Simulation summary

InGaZnO4 (amorphous), O atom (bonded to 1 In, 2 Ga and 1 Zn; 3.07 Å from the defect) at interstitial H (charge -1; as H on metal; nearest metals Zn at 1.7 Å, In at 1.8 Å, Ga at 2.9 Å, Zn at 3.0 Å and In at 3.2 Å)
functional: LAK on r²SCAN geometries
remark: such values missed their lab check; a learned potential made the glass; usually not the lowest form at this charge; includes a lasting rearrangement of the glass
¹⁷O quadrupole coupling constant (C_Q): -2.35 MHz